Calculated properties

PtSSe in P63mc by SCAN => average electron effective mass 0.26 m₀
chalcopyrite AgGaS2 in I-42d, No. 122 by MN12-SX => average electron effective mass 0.20 m₀
CuAlTiSe4 in I-4, No. 82 by SCAN => average electron effective mass 1.21 m₀
ordered Mg0.4Zn0.6S0.4Se0.6 in Imm2, No. 44 by vdW-DF2 => average electron effective mass 0.16 m₀